Calculated properties

Formula & Symmetry & System & Theory & Remark & Result \\
\hline
BaTiP$_{2}$O$_{8}$ & P$\bar{3}$m1, No. 164 & - & LDA+U & doubtful & hole mass (harmonic mean over directions) 2.248 m_e \\
La$_{2}$Se$_{3}$S & Imm2, No. 44 & - & MN12-L & doubtful & hole mass (harmonic mean over directions) 0.558 m_e \\
rock-salt CsF & Fm$\bar{3}$m, No. 225 & -0.8% uniaxial strain along [001] & r²SCAN & doubtful & hole mass (harmonic mean over directions) 1.895 m_e \\
AlGaV$_{2}$O$_{8}$ & C2/m, No. 12 & - & r²SCAN & - & hole mass (harmonic mean over directions) 1.850 m_e; highest zone-centre vibration of the computed cell 978.2 cm⁻¹; energy of mixing from GaVO4 and AlVO4 in the Cmcm structure -0.562 meV/atom \\